DFT results

ωB97X-D3(BJ) gives gaseous Sn(OAc)2⁺ (doublet, cation of: bis(acetato)tin) a Sn Hirshfeld charge of 0.89 e, a Hirshfeld charge on each acetato ligand of 0.06 e, a Hirshfeld spin population ρ_spin(Sn) of 0.62 and a Hirshfeld spin population on each acetato ligand of 0.19.
ωB97X-D3(BJ) predicts that gaseous Sn(CH2Ph)Cl3 (name: (benzyl)trichlorotin) has a Sn Hirshfeld charge of 0.54 e, a Hirshfeld charge on the benzyl ligand of 0.01 e and a Hirshfeld atomic charge of each Cl of -0.19 e.
ωB97X-D3(BJ) gives gaseous SnH2(NMe3)⁻ (doublet, in loosely held pieces, anion of: dihydrido(trimethylamine)tin) a Sn Hirshfeld charge of -0.53 e and a Hirshfeld spin population ρ_spin(Sn) of 0.93.
ωB97X-D3(BJ) predicts that gaseous SnHMe⁺ (doublet, rearranged, cation of: hydrido(methyl)tin) has a Sn Hirshfeld charge of 0.79 e and a Hirshfeld spin population ρ_spin(Sn) of 0.96.
ωB97X-D3(BJ) predicts that gaseous SnCl3(dmae) (name: trichloro(2-dimethylaminoethoxo)tin) has a Sn Hirshfeld charge of 0.56 e, a Hirshfeld q_min(Cl) of -0.22 e, a most positive chlorine Hirshfeld atomic charge of -0.19 e and a Hirshfeld charge on the 2-dimethylaminoethoxo ligand of 0.04 e.
ωB97X-D3(BJ) gives gaseous SnF(NH2)2⁺ (singlet, cation of: diamidofluorotin) a Sn Hirshfeld charge of 1.07 e, a F Hirshfeld charge of -0.22 e and a Hirshfeld partial charge of each amido group of 0.07 e.
ωB97X-D3(BJ) predicts that gaseous Sn(hmds) (name: (bis(trimethylsilyl)amido)tin) has a Sn Hirshfeld charge of 0.24 e, a Hirshfeld charge on the bis(trimethylsilyl)amido ligand of -0.24 e, a Hirshfeld spin population ρ_spin(Sn) of 0.83 and a Hirshfeld spin population on the bis(trimethylsilyl)amido ligand of 0.17.
ωB97X-D3(BJ) predicts that gaseous SnF2Br2 (name: dibromodifluorotin) has a Sn Hirshfeld charge of 0.67 e, a Hirshfeld atomic charge of each F of -0.27 e and a Hirshfeld atomic charge of each Br of -0.07 e.
ωB97X-D3(BJ) predicts that gaseous SnF(OH)3⁺ (doublet, cation of: fluorotrihydroxotin) has a Sn Hirshfeld charge of 1.06 e, a F Hirshfeld charge of -0.20 e, a min. Hirshfeld charge, single OH ligand of -0.05 e, a maximum OH ligand charge (Hirshfeld) of 0.10 e, a Hirshfeld spin population ρ_spin(Sn) of 0.00 and a Hirshfeld spin population ρ_spin(F) of 0.00.
ωB97X-D3(BJ) predicts that gaseous SnOBr⁻ (singlet, anion of: bromooxotin) has a Sn Hirshfeld charge of 0.11 e, an O Hirshfeld charge of -0.63 e and a Br Hirshfeld charge of -0.48 e.
ωB97X-D3(BJ) gives gaseous SnCl2(OMe2)⁺ (doublet, cation of: dichloro(dimethyl ether)tin) a Sn Hirshfeld charge of 0.71 e, a Hirshfeld atomic charge of each Cl of -0.05 e, a Hirshfeld charge on the dimethyl ether ligand of 0.40 e, a Hirshfeld spin population ρ_spin(Sn) of 0.57, a Hirshfeld N_α − N_β for each Cl atom of 0.18 and a Hirshfeld spin population on the dimethyl ether ligand of 0.07.
ωB97X-D3(BJ) gives gaseous SnFCl2⁻ (singlet, anion of: dichlorofluorotin) a Sn Hirshfeld charge of 0.19 e, a F Hirshfeld charge of -0.39 e and a Hirshfeld atomic charge of each Cl of -0.40 e.
ωB97X-D3(BJ) gives gaseous SnCl2(OH)⁺ (singlet, cation of: dichloro(hydroxo)tin) a Sn Hirshfeld charge of 0.97 e, a Hirshfeld q_min(Cl) of 0.03 e, a most positive chlorine Hirshfeld atomic charge of 0.05 e and a Hirshfeld charge on the OH ligand of -0.05 e.
ωB97X-D3(BJ) gives gaseous SnMeCl (name: chloro(methyl)tin) a Sn Hirshfeld charge of 0.43 e, a Hirshfeld charge of the methyl ligand of -0.16 e and a Cl Hirshfeld charge of -0.27 e.
ωB97X-D3(BJ) gives gaseous SnH3(NHMe)⁻ (doublet, anion of: trihydrido(methylamido)tin) (remark: the ion is at best metastable) a Sn Hirshfeld charge of -0.05 e, a minimum Hirshfeld atomic charge among terminal H atoms on the central Sn of -0.21 e, a max. Hirshfeld charge per terminal H on central Sn of -0.16 e, a Hirshfeld charge on the methylamido ligand of -0.42 e, a Hirshfeld spin population ρ_spin(Sn) of 0.53 and a lowest net Hirshfeld spin on a single-atom hydrogen ligand of the tin center of 0.00.
ωB97X-D3(BJ) gives gaseous SnH2I (name: dihydridoiodotin) a Sn Hirshfeld charge of 0.29 e, a Hirshfeld atomic charge of each H of -0.07 e, an I Hirshfeld charge of -0.14 e, a Hirshfeld spin population ρ_spin(Sn) of 0.71, a Hirshfeld N_α − N_β for each H atom of 0.08 and a Hirshfeld spin population ρ_spin(I) of 0.13.
ωB97X-D3(BJ) predicts that gaseous Sn(O2CH)2⁻ (doublet, rearranged, anion of: bis(formato)tin) has a Sn Hirshfeld charge of 0.07 e and a Hirshfeld spin population ρ_spin(Sn) of 0.88.
ωB97X-D3(BJ) predicts that gaseous SnCl3(NHMe) (name: trichloro(methylamido)tin) has a Sn Hirshfeld charge of 0.60 e, a Hirshfeld q_min(Cl) of -0.18 e, a most positive chlorine Hirshfeld atomic charge of -0.16 e and a Hirshfeld charge on the methylamido ligand of -0.09 e.
ωB97X-D3(BJ) predicts that gaseous SnF(OH)2⁻ (singlet, anion of: fluorodihydroxotin) has a Sn Hirshfeld charge of 0.18 e, a F Hirshfeld charge of -0.42 e, a min. Hirshfeld charge, single OH ligand of -0.38 e and a maximum OH ligand charge (Hirshfeld) of -0.37 e.
ωB97X-D3(BJ) gives gaseous SnF4(CO)⁻ (doublet, in loosely held pieces, anion of: carbonyltetrafluorotin) a Sn Hirshfeld charge of 0.49 e, a Hirshfeld q_min(F) of -0.38 e, a most positive fluorine Hirshfeld atomic charge of -0.35 e, a Hirshfeld spin population ρ_spin(Sn) of 0.61, a minimum Hirshfeld atomic spin population ρ_s(F) of 0.05 and a maximum Hirshfeld atomic spin population for F of 0.15.
ωB97X-D3(BJ) predicts that gaseous SnMe2(CF3)⁺ (singlet, cation of: dimethyl(trifluoromethyl)tin) has a Sn Hirshfeld charge of 0.85 e, a Hirshfeld charge on each CH3 ligand of 0.09 e and a Hirshfeld charge on the CF₃ group of -0.03 e.
ωB97X-D3(BJ) predicts that gaseous SnCl3(OCH2CF3) (name: trichloro(2,2,2-trifluoroethoxo)tin) has a Sn Hirshfeld charge of 0.62 e, a Hirshfeld atomic charge of each Cl of -0.14 e and a Hirshfeld charge on the 2,2,2-trifluoroethoxo ligand of -0.19 e.
ωB97X-D3(BJ) predicts that gaseous SnMeCl⁺ (doublet, cation of: chloro(methyl)tin) has a Sn Hirshfeld charge of 0.85 e, a Hirshfeld charge of the methyl ligand of 0.20 e, a Cl Hirshfeld charge of -0.05 e, a Hirshfeld spin population ρ_spin(Sn) of 0.49, a CH3 spin population (Hirshfeld) of 0.41 and a Hirshfeld spin population ρ_spin(Cl) of 0.10.
ωB97X-D3(BJ) predicts that gaseous SnFCl3 (name: trichlorofluorotin) has a Sn Hirshfeld charge of 0.65 e, a F Hirshfeld charge of -0.27 e and a Hirshfeld atomic charge of each Cl of -0.13 e.